Calculated properties

Q: What does MS-B86bl give for As9Se2S4 (P-1) (remark: doubtful: it includes the strain energy of another functional's geometry)?
A: The enthalpy of mixing ΔH_mix from the R-3m end members As3Se2 and As3S2 is -0.055 meV per atom.